formula	symmetry	method	intrinsic resistivity at 300 K [μΩ-cm]
MgZr₃N (magnesium zirconium nitride)	Pm-3m	DFT-PBEsol	28
BaAl4	I4/mmm	DFT (r2SCAN)	24